HISS + transition-state theory with r2SCAN prefactors gives oxygen vacancy in amorphous In–Zn–O (In:Zn = 1:2) (remark: a learned potential made the glass; not checked against measurements) a standard deviation across samples of the Arrhenius activation energy of defect diffusion, charge state +2, 100 to 400 °C of 0.25 eV.